Relaxed structures from a DFT study of a Si vacancy near the interface of Al2O3 on Si(001)

They can include metastable forms and reference structures, such as a clean host or a free molecule. Learned potentials proposed many of the starting structures, and made any amorphous part.

A periodic cell (Al54H4O93Si103), relaxed in r2SCAN:
254
Lattice="10.8885 0 0 0 10.8885 0 0.0498 0.3116 31.9149" pbc="T T T"
O 9.714 1.699 0.032
O 4.044 7.027 0.117
O 1.363 4.095 0.157
Si 5.168 5.898 0.508
Si 5.95 10.366 0.462
Si 8.296 2.535 0.604
Si 7.766 8.778 0.606
Si 0.153 5.085 0.737
Si 3.012 8.156 0.704
Si 10.743 0.642 0.904
Si 2.503 3.107 0.869
Si 6.78 1.254 1.81
Si 1.347 6.864 1.819
Si 6.841 6.973 1.808
Si 4.171 4.307 1.921
Si 9.529 9.722 1.862
Si 4.246 9.649 1.966
Si 9.483 3.842 2.211
Si 1.342 1.901 2.487
Si 5.51 2.795 3.143
Si 0.031 8.289 3.15
Si 8.165 5.543 3.185
Si 8.177 0.131 3.3
Si 2.823 0.187 3.253
Si 2.743 5.579 3.27
Si 5.535 8.259 3.341
Si 9.503 1.809 4.272
Si 1.476 3.918 4.364
Si 9.582 6.887 4.521
Si 1.389 9.69 4.513
Si 4.221 1.465 4.619
Si 6.777 4.231 4.554
Si 4.08 6.951 4.63
Si 6.916 9.592 4.674
Si 0.02 0.317 5.717
Si 0.067 5.396 5.757
Si 2.836 2.827 5.934
Si 8.173 2.898 5.89
Si 5.452 5.585 5.941
Si 2.715 8.327 5.931
Si 5.541 0.087 5.979
Si 8.291 8.243 5.973
Si 1.401 1.491 7.243
Si 1.389 6.853 7.196
Si 9.629 9.755 7.183
Si 6.882 1.492 7.299
Si 4.135 4.221 7.304
Si 9.571 4.208 7.254
Si 6.859 6.917 7.3
Si 4.109 9.645 7.303
Si 0.064 8.316 8.541
Si 2.741 0.122 8.635
Si 8.261 0.133 8.636
Si 0.04 2.844 8.625
Si 5.502 2.866 8.641
Si 2.767 5.575 8.637
Si 8.232 5.57 8.646
Si 5.489 8.288 8.654
Si 4.118 1.498 9.968
Si 9.59 1.489 10.041
Si 1.396 4.218 9.984
Si 6.872 4.209 10.015
Si 4.139 6.918 10.024
Si 9.578 7.003 9.954
Si 1.401 9.628 10.003
Si 6.877 9.662 9.988
Si 5.523 0.171 11.313
Si 2.753 2.838 11.335
Si 0.045 5.626 11.305
Si 8.194 2.841 11.399
Si 5.548 5.588 11.394
Si 2.769 8.278 11.373
Si 8.222 8.312 11.383
Si 0.046 10.993 11.411
Si 4.19 9.678 12.631
Si 4.168 4.162 12.657
Si 9.549 4.294 12.662
Si 1.386 6.923 12.741
Si 1.416 1.497 12.755
Si 6.834 1.474 12.796
Si 6.915 6.954 12.807
Si 9.531 9.667 12.809
Si 10.855 2.933 14.009
Si 2.829 5.51 13.976
Si 2.865 10.982 14.029
Si 5.456 2.851 14.139
Si 10.885 8.265 14.136
Si 5.54 8.412 14.065
Si 8.158 0.139 14.24
Si 8.281 5.565 14.197
Si 4.159 6.965 15.232
Si 1.446 4.18 15.338
Si 1.444 9.666 15.341
Si 4.104 1.464 15.541
Si 9.505 1.656 15.488
Si 6.834 4.189 15.511
Si 9.604 6.937 15.666
Si 6.774 9.677 15.694
Si 0.464 0.597 16.391
Si 2.16 2.277 16.556
Si 5.696 5.899 16.626
Si 2.681 8.13 16.596
Si 0.524 5.795 16.742
Si 7.961 2.727 17.029
Si 7.979 8.099 17.019
Si 5.598 0.429 17.085
O 1.584 7.005 17.139
O 6.856 6.902 17.274
O 6.973 1.381 17.502
H 4.904 5.352 17.747
H 0.149 0.312 17.821
O 3.595 8.713 17.783
O 2.188 2.355 18.221
O 0.435 5.039 18.198
O 8.516 8.752 18.394
O 8.289 3.352 18.462
O 5.195 0.381 18.726
Al 1.065 3.631 19.245
Al 1.618 0.857 19.284
O 1.504 10.033 19.288
Al 7.027 0.893 19.407
Al 3.743 8.271 19.445
O 8.789 0.616 19.605
O 2.505 4.674 19.594
O 5.448 7.626 19.589
O 0.35 2.056 19.691
Al 1.167 6.054 19.748
O 5.417 4.708 19.832
O 7.926 5.621 19.864
Al 8.653 9.639 19.934
Al 6.262 6.163 20.037
O 2.258 7.478 19.998
Al 7.645 3.782 20.141
O 10.697 7.213 20.096
O 6.591 2.304 20.318
O 6.912 10.17 20.315
Al 4.443 0.211 20.419
Al 0.868 8.785 20.366
O 2.898 1.058 20.511
Al 9.837 1.605 20.637
Al 3.905 4.437 20.584
O 0.284 4.686 20.579
Al 9.126 6.641 20.71
O 4.291 9.402 20.699
O 10.178 9.633 20.814
Al 6.034 8.713 20.977
O 8.088 8.117 21.096
O 9.075 3.139 21.165
O 4.14 3.041 21.631
O 6.107 6.638 21.787
O 5.237 0.738 21.926
O 3.411 5.502 22.02
O 10.615 0.937 22.058
Al 2.818 1.915 22.064
Al 5.856 2.512 22.07
O 6.937 4.068 22.071
O 1.383 9.203 22.132
Al 10.442 4.452 22.151
O 9.086 5.698 22.239
O 1.54 3.134 22.395
Al 10.648 10.037 22.53
O 6.226 9.146 22.747
Al 4.657 6.481 22.76
O 7.366 1.684 22.926
Al 8.21 8.455 22.904
Al 6.677 10.94 22.92
Al 8.332 3.131 22.986
Al 2.173 4.665 22.999
O 0.717 5.625 23.078
Al 7.233 5.584 23.118
O 9.999 8.305 23.199
O 2.175 0.908 23.341
O 3.976 7.972 23.283
O 8.367 10.231 23.259
O 10.079 3.183 23.449
Al 2.419 8.773 23.448
Al 0.439 1.823 23.516
O 5.275 2.751 23.97
O 5.493 5.581 23.993
Al 10.904 7.002 23.989
O 7.664 7.155 23.976
O 7.973 4.362 24.336
Al 4.98 9.191 24.287
O 10.775 10.814 24.262
O 2.969 4.186 24.483
O 5.739 10.838 24.509
O 1.451 7.864 24.634
Al 4.747 4.225 24.721
O 3.201 9.781 24.735
Al 9.149 10.503 24.851
Al 2.141 0.45 25.103
Al 5.081 1.437 25.092
O 1.036 2.071 25.307
O 10.278 6.166 25.416
Al 8.894 5.059 25.636
O 5.713 8.286 25.644
O 3.45 1.587 25.69
Al 7.41 7.688 25.667
O 8.55 9.068 25.704
Al 2.318 3.153 25.875
O 8.564 0.641 26.185
Al 1.977 8.465 26.264
O 4.508 4.371 26.497
O 7.764 6.12 26.484
O 1.452 10.256 26.5
O 5.884 2.042 26.562
O 1.83 4.91 26.694
O 3.455 7.451 26.763
O 9.883 4.239 26.886
Al 0.261 5.792 27.01
Al 3.417 5.725 27.08
Al 7.364 1.397 27.184
O 0.776 7.574 27.291
Al 5.187 8.123 27.407
Al 8.22 9.776 27.363
O 2.764 2.892 27.718
Al 4.731 2.874 27.682
O 7.251 8.304 27.681
Al 0.413 10.885 27.817
O 9.921 9.76 27.957
Al 9.672 2.991 28.078
O 7.961 2.65 28.222
Al 7.625 6.612 28.213
O 7.037 10.902 28.2
O 5.656 6.558 28.254
O 4.658 9.448 28.333
O 10.623 1.537 28.431
Al 10.602 8.203 28.594
O 9.406 6.953 28.706
O 4.434 1.369 28.781
Al 1.897 4.258 28.788
O 0.488 5.311 28.791
O 3.33 5.313 28.855
Al 2.71 1.589 28.98
O 5.594 3.783 28.963
O 1.783 10.995 29.031
Al 5.436 10.758 29.092
O 7.958 5.217 29.303
Al 5.012 5.414 29.41
Al 7.265 3.644 29.565
Al 9.784 5.418 29.749
O 9.912 3.535 29.751
O 1.681 2.796 29.868
O 0.39 8.791 30.025
Al 10.92 2.162 30.284
Al 1.382 10.055 30.513
O 5.676 10.873 30.809
O 5.603 5.571 31
H 8.208 8.701 31.132
O 7.522 3.188 31.192
O 0.647 0.655 31.311
O 10.128 5.792 31.426
O 2.661 9.502 31.46
H 3.146 2.488 31.784

A periodic cell (Al54H4O93Si103), relaxed in r2SCAN:
254
Lattice="10.8885 0 0 0 10.8885 0 0.0498 0.3116 31.9149" pbc="T T T"
O 9.744 1.702 0.012
O 1.441 4.24 0.058
O 4.047 7.109 0.096
Si 5.145 5.962 0.518
Si 6.029 10.448 0.528
Si 8.375 2.59 0.625
Si 0.209 5.218 0.626
Si 2.571 3.212 0.722
Si 3.041 8.259 0.697
Si 10.7 0.49 0.76
Si 7.829 8.907 0.834
Si 1.327 7.009 1.789
Si 6.883 6.99 1.824
Si 6.839 1.377 1.898
Si 1.477 1.563 2.005
Si 4.097 4.411 1.96
Si 4.34 9.661 1.978
Si 9.64 3.994 2.105
Si 9.455 9.972 2.197
Si 5.468 2.899 3.116
Si 2.914 0.153 3.199
Si 8.248 5.574 3.178
Si 0.028 8.399 3.207
Si 2.678 5.704 3.283
Si 5.585 8.274 3.351
Si 0.095 2.569 3.643
Si 8.116 0.51 3.69
Si 6.841 4.213 4.502
Si 1.468 9.739 4.525
Si 4.169 1.565 4.59
Si 1.422 4.244 4.642
Si 4.111 6.984 4.634
Si 9.571 6.986 4.559
Si 6.859 9.698 4.711
Si 0.15 0.474 5.646
Si 8.128 2.59 5.652
Si 0.012 5.587 5.936
Si 5.524 5.601 5.924
Si 5.43 0.141 6.001
Si 2.844 2.941 5.971
Si 2.744 8.35 5.965
Si 8.278 8.362 5.979
Si 9.524 4.067 7.117
Si 9.669 9.888 7.122
Si 6.828 1.51 7.293
Si 1.461 1.552 7.273
Si 4.182 4.292 7.318
Si 1.378 6.975 7.293
Si 6.889 6.963 7.287
Si 4.091 9.665 7.349
Si 8.26 0.18 8.611
Si 0.037 2.872 8.608
Si 8.23 5.514 8.563
Si 2.781 5.632 8.65
Si 0.054 8.441 8.564
Si 2.749 0.153 8.674
Si 5.508 2.917 8.657
Si 5.51 8.311 8.661
Si 9.579 7 9.886
Si 4.136 1.532 9.979
Si 9.585 1.527 10.032
Si 6.881 4.246 10.02
Si 1.4 4.252 9.967
Si 4.149 6.961 10.038
Si 1.387 9.697 10.046
Si 6.902 9.689 9.977
Si 5.546 0.198 11.308
Si 2.751 2.869 11.329
Si 0.053 5.665 11.282
Si 0.03 0.158 11.433
Si 8.203 2.878 11.399
Si 5.553 5.622 11.399
Si 2.769 8.321 11.379
Si 8.232 8.306 11.352
Si 4.201 9.713 12.628
Si 4.171 4.188 12.652
Si 9.56 4.332 12.652
Si 1.389 6.952 12.733
Si 1.414 1.538 12.762
Si 6.845 1.503 12.794
Si 6.921 6.981 12.805
Si 9.53 9.676 12.795
Si 10.858 2.971 14.011
Si 2.83 5.536 13.968
Si 2.871 11.015 14.023
Si 5.46 2.875 14.136
Si 10.89 8.29 14.132
Si 5.544 8.438 14.06
Si 8.158 0.151 14.229
Si 8.287 5.589 14.192
Si 4.164 6.987 15.225
Si 1.453 4.207 15.336
Si 1.455 9.689 15.332
Si 4.108 1.49 15.539
Si 9.507 1.673 15.475
Si 6.842 4.209 15.51
Si 9.609 6.958 15.659
Si 6.776 9.697 15.689
Si 0.469 0.619 16.375
Si 2.162 2.299 16.551
Si 5.697 5.917 16.621
Si 2.688 8.151 16.592
Si 0.53 5.818 16.737
Si 7.964 2.733 17.026
Si 7.981 8.114 17.009
Si 5.596 0.442 17.078
O 1.585 7.031 17.128
O 6.854 6.923 17.267
O 6.973 1.389 17.496
H 4.905 5.37 17.741
H 0.152 0.332 17.805
O 3.601 8.719 17.786
O 2.177 2.366 18.217
O 0.444 5.056 18.187
O 8.521 8.759 18.384
O 8.3 3.345 18.462
O 5.193 0.386 18.72
Al 1.045 3.633 19.24
Al 1.608 0.858 19.272
O 1.485 10.035 19.278
Al 7.025 0.887 19.4
Al 3.737 8.261 19.446
O 8.785 0.607 19.6
O 2.483 4.666 19.616
O 5.437 7.607 19.611
O 0.34 2.053 19.685
O 5.395 4.7 19.825
Al 1.154 6.051 19.752
O 7.918 5.603 19.866
Al 8.648 9.63 19.929
O 2.248 7.476 19.993
Al 7.651 3.766 20.143
Al 6.254 6.143 20.055
O 10.688 7.213 20.096
O 6.586 2.296 20.311
O 6.909 10.16 20.303
Al 4.434 0.215 20.411
Al 0.857 8.785 20.358
O 2.887 1.058 20.502
Al 9.834 1.588 20.635
Al 3.893 4.425 20.59
O 0.24 4.687 20.557
Al 9.125 6.618 20.711
O 4.282 9.405 20.686
O 10.167 9.627 20.816
Al 6.022 8.72 20.967
O 8.079 8.099 21.089
O 9.074 3.12 21.17
O 4.13 3.029 21.642
O 6.112 6.596 21.805
O 5.236 0.725 21.919
O 3.407 5.493 22.023
O 10.613 0.923 22.056
Al 2.79 1.915 22.056
Al 5.851 2.495 22.069
O 6.93 4.047 22.064
Al 10.448 4.421 22.148
O 1.378 9.202 22.124
O 9.085 5.679 22.244
O 1.51 3.135 22.366
Al 10.64 10.024 22.529
O 6.213 9.132 22.737
Al 4.658 6.457 22.772
O 7.367 1.662 22.916
Al 8.203 8.434 22.895
Al 6.667 10.925 22.92
Al 8.326 3.112 22.982
Al 2.174 4.646 22.997
O 0.719 5.606 23.061
Al 7.223 5.565 23.112
O 9.994 8.293 23.194
O 2.164 0.912 23.344
O 3.98 7.953 23.278
O 8.348 10.206 23.27
Al 2.423 8.756 23.427
Al 0.416 1.795 23.533
O 10.07 3.162 23.459
O 5.289 2.722 23.986
O 5.484 5.558 24.012
Al 10.898 6.979 23.967
O 7.651 7.143 23.973
O 7.954 4.339 24.324
Al 4.977 9.174 24.287
O 10.748 10.81 24.259
O 2.979 4.123 24.455
O 5.737 10.821 24.511
O 1.458 7.835 24.601
Al 4.745 4.192 24.732
O 3.204 9.771 24.711
Al 9.13 10.476 24.858
Al 2.147 0.435 25.099
Al 5.075 1.413 25.108
O 1.034 2.045 25.32
O 10.263 6.135 25.382
Al 8.876 5.044 25.61
O 3.444 1.564 25.719
Al 7.394 7.668 25.663
O 5.703 8.282 25.662
O 8.549 9.039 25.725
Al 2.313 3.145 25.884
O 8.565 0.61 26.204
Al 1.976 8.415 26.236
O 4.48 4.317 26.513
O 7.733 6.088 26.461
O 1.436 10.205 26.457
O 5.868 1.995 26.592
O 1.84 4.89 26.606
O 9.864 4.208 26.846
O 3.454 7.422 26.782
Al 0.271 5.723 26.959
Al 3.392 5.686 27.098
Al 7.353 1.352 27.201
O 0.779 7.503 27.227
Al 5.18 8.094 27.435
Al 8.225 9.727 27.393
Al 4.716 2.834 27.713
O 7.243 8.264 27.7
O 2.726 2.864 27.768
Al 0.397 10.848 27.759
Al 9.656 2.958 28.025
O 9.934 9.701 27.992
O 7.946 2.619 28.222
Al 7.611 6.563 28.191
O 7.048 10.862 28.228
O 5.638 6.509 28.255
O 10.6 1.499 28.363
O 4.687 9.397 28.42
Al 10.631 8.113 28.54
O 9.418 6.878 28.614
O 0.5 5.224 28.743
O 4.416 1.319 28.809
Al 1.892 4.176 28.901
O 3.311 5.256 28.878
Al 2.685 1.513 28.985
O 5.589 3.742 28.999
O 1.762 10.919 28.971
Al 5.459 10.73 29.153
O 7.944 5.192 29.302
Al 5.002 5.378 29.431
Al 7.275 3.611 29.583
O 9.891 3.489 29.708
Al 9.787 5.378 29.686
O 1.628 2.669 29.925
O 0.538 8.549 29.959
Al 10.831 2.055 30.22
Al 1.363 9.93 30.421
O 5.777 10.922 30.861
O 5.558 5.578 31.03
O 0.36 0.406 31.106
O 7.559 3.212 31.227
O 10.171 5.867 31.313
H 8.54 8.955 31.431
O 2.646 9.631 31.483
H 3.408 2.861 31.558

A periodic cell (Al54H4O93Si103, charge +1, net moment 1 μB), relaxed in r2SCAN:
254
Lattice="10.8885 0 0 0 10.8885 0 0.0498 0.3116 31.9149" pbc="T T T"
O 3.973 7.017 0.131
O 1.252 4.068 0.225
H 2.633 1.908 0.264
Si 8.238 2.538 0.499
Si 5.031 5.829 0.521
Si 5.925 10.388 0.475
Si 0.141 5.246 0.619
Si 7.647 8.695 0.588
Si 2.987 8.191 0.712
Si 10.593 0.509 0.785
Si 2.184 3.039 1.128
Si 6.811 1.275 1.833
Si 9.341 4.164 1.834
Si 1.346 6.906 1.831
Si 6.702 6.942 1.835
Si 9.442 9.609 1.799
Si 4.026 4.221 1.959
Si 4.192 9.692 1.983
Si 0.847 1.666 2.578
Si 5.474 2.773 3.146
Si 8.109 5.582 3.197
Si 10.884 8.279 3.156
Si 8.245 0.106 3.279
Si 2.685 0.17 3.28
Si 2.729 5.631 3.305
Si 5.5 8.313 3.368
Si 9.844 1.501 4.347
Si 6.83 4.147 4.534
Si 9.54 6.919 4.545
Si 4.13 1.476 4.597
Si 1.408 9.578 4.574
Si 1.458 4.233 4.662
Si 4.136 6.934 4.66
Si 6.911 9.642 4.673
Si 8.371 2.852 5.786
Si 0.092 0.105 5.905
Si 5.506 5.515 5.944
Si 0.028 5.572 5.933
Si 5.516 0.129 5.963
Si 2.792 2.834 5.974
Si 2.775 8.277 5.986
Si 8.248 8.26 5.991
Si 6.962 1.503 7.226
Si 1.421 1.459 7.306
Si 4.15 4.202 7.321
Si 9.586 4.203 7.289
Si 1.414 6.92 7.32
Si 6.858 6.895 7.311
Si 4.14 9.655 7.321
Si 9.612 9.666 7.293
Si 5.566 2.854 8.62
Si 2.781 0.113 8.685
Si 8.256 0.128 8.655
Si 0.053 2.831 8.661
Si 2.79 5.557 8.675
Si 8.231 5.554 8.673
Si 0.078 8.315 8.667
Si 5.502 8.274 8.671
Si 4.177 1.493 9.973
Si 1.417 4.2 10.011
Si 6.875 4.207 10.037
Si 4.148 6.917 10.048
Si 9.588 6.963 10.003
Si 6.886 9.65 10.006
Si 9.586 1.484 10.059
Si 1.417 9.654 10.066
Si 5.543 0.157 11.34
Si 2.79 2.824 11.346
Si 0.062 5.596 11.345
Si 8.2 2.837 11.424
Si 5.555 5.586 11.421
Si 2.78 8.273 11.408
Si 8.236 8.301 11.407
Si 0.05 0.119 11.451
Si 4.18 4.157 12.675
Si 9.557 4.28 12.688
Si 4.2 9.674 12.652
Si 1.434 1.503 12.771
Si 6.844 1.467 12.815
Si 1.395 6.915 12.762
Si 6.923 6.95 12.825
Si 9.538 9.666 12.827
Si 10.869 2.925 14.036
Si 2.837 5.502 13.999
Si 2.873 10.979 14.048
Si 5.549 8.41 14.088
Si 5.465 2.845 14.16
Si 8.29 5.559 14.216
Si 10.893 8.259 14.154
Si 8.166 11.021 14.262
Si 4.169 6.959 15.241
Si 1.448 9.665 15.349
Si 1.457 4.175 15.355
Si 9.513 1.647 15.501
Si 6.843 4.185 15.52
Si 4.11 1.46 15.551
Si 9.61 6.933 15.673
Si 6.779 9.677 15.708
Si 0.465 0.586 16.414
Si 2.166 2.268 16.575
Si 5.701 5.893 16.64
Si 2.69 8.132 16.605
Si 0.532 5.794 16.754
Si 7.968 2.724 17.042
Si 7.987 8.095 17.03
Si 5.602 0.43 17.102
O 1.591 7.007 17.133
O 6.867 6.895 17.27
O 6.977 1.382 17.503
H 0.137 0.29 17.835
H 4.909 5.344 17.756
O 3.612 8.719 17.777
O 2.211 2.351 18.232
O 0.439 5.036 18.199
O 8.531 8.754 18.392
O 8.302 3.36 18.462
O 5.196 0.382 18.732
Al 1.631 0.859 19.299
Al 1.074 3.635 19.254
O 1.524 10.035 19.268
Al 7.035 0.894 19.42
Al 3.761 8.274 19.443
O 8.797 0.622 19.6
O 2.516 4.679 19.582
O 5.467 7.636 19.566
O 0.355 2.058 19.675
O 5.432 4.718 19.816
Al 1.183 6.059 19.756
O 7.94 5.631 19.853
Al 8.665 9.645 19.934
Al 6.276 6.173 20.024
O 2.273 7.483 19.985
Al 7.653 3.794 20.146
O 10.713 7.218 20.088
O 6.599 2.314 20.31
O 6.922 10.169 20.308
Al 4.448 0.207 20.429
Al 0.883 8.793 20.354
O 2.906 1.055 20.521
Al 9.845 1.612 20.631
Al 3.92 4.444 20.57
O 0.297 4.692 20.577
Al 9.141 6.647 20.704
O 4.304 9.397 20.702
O 10.197 9.645 20.797
Al 6.05 8.708 20.976
O 8.105 8.125 21.087
O 9.087 3.147 21.158
O 4.152 3.05 21.617
O 6.113 6.661 21.768
O 5.252 0.744 21.92
O 10.635 0.945 22.044
O 3.421 5.517 21.996
Al 2.832 1.928 22.065
Al 5.867 2.519 22.062
O 6.948 4.08 22.053
Al 10.453 4.455 22.149
O 1.401 9.22 22.113
O 9.098 5.704 22.23
O 1.545 3.14 22.376
Al 10.664 10.047 22.516
Al 4.665 6.494 22.745
O 6.245 9.154 22.742
O 7.38 1.691 22.912
Al 8.224 8.466 22.895
Al 6.692 10.948 22.914
Al 8.343 3.138 22.978
Al 2.185 4.674 22.973
O 0.73 5.632 23.061
Al 7.244 5.593 23.105
O 10.015 8.319 23.178
O 8.382 10.242 23.246
O 2.196 0.917 23.34
O 3.992 7.986 23.27
O 10.089 3.187 23.444
Al 2.437 8.789 23.429
Al 0.447 1.825 23.511
O 5.293 2.755 23.951
O 5.505 5.59 23.97
Al 10.919 7.015 23.965
O 7.676 7.163 23.96
O 10.786 10.828 24.248
O 7.976 4.369 24.319
Al 4.996 9.198 24.281
O 2.991 4.176 24.438
O 5.751 10.847 24.5
O 1.47 7.873 24.605
Al 4.761 4.231 24.695
O 3.214 9.784 24.736
Al 9.165 10.504 24.837
Al 2.162 0.469 25.099
Al 5.092 1.446 25.077
O 1.05 2.081 25.297
O 10.272 6.187 25.384
Al 8.893 5.079 25.613
Al 7.421 7.698 25.649
O 5.729 8.303 25.64
O 3.467 1.609 25.694
O 8.57 9.069 25.692
Al 2.324 3.183 25.849
O 8.576 0.633 26.178
Al 2.011 8.483 26.227
O 5.898 2.051 26.544
O 4.503 4.377 26.47
O 7.745 6.123 26.46
O 1.467 10.271 26.478
O 1.847 4.934 26.605
O 3.482 7.468 26.75
O 9.893 4.259 26.851
Al 3.409 5.738 27.043
Al 0.283 5.8 26.954
Al 7.376 1.407 27.164
O 0.812 7.578 27.242
Al 8.236 9.792 27.348
Al 5.202 8.141 27.406
Al 4.73 2.884 27.645
O 2.746 2.91 27.713
O 7.266 8.324 27.675
Al 0.426 10.903 27.781
O 9.941 9.775 27.943
Al 9.697 3.014 28.04
O 7.986 2.681 28.166
Al 7.628 6.626 28.185
O 7.058 10.926 28.204
O 5.677 6.584 28.27
O 4.68 9.463 28.345
O 10.652 1.566 28.398
Al 10.628 8.2 28.529
O 9.439 6.935 28.583
O 0.517 5.282 28.724
O 4.444 1.388 28.763
Al 1.922 4.245 28.8
O 3.33 5.327 28.823
O 5.599 3.809 28.91
Al 2.721 1.592 28.962
O 1.793 10.999 29.003
Al 5.454 10.782 29.093
O 7.965 5.246 29.305
Al 5.007 5.424 29.39
Al 7.266 3.66 29.492
O 9.92 3.553 29.734
Al 9.812 5.442 29.652
O 1.713 2.788 29.901
O 0.432 8.739 29.971
Al 10.924 2.159 30.235
Al 1.38 10.032 30.457
O 5.66 10.909 30.825
O 5.51 5.526 31.021
O 7.431 3.1 31.096
H 8.077 8.619 31.111
O 0.549 0.6 31.223
O 10.255 6.003 31.239
O 2.634 9.545 31.478
O 9.678 1.968 31.886
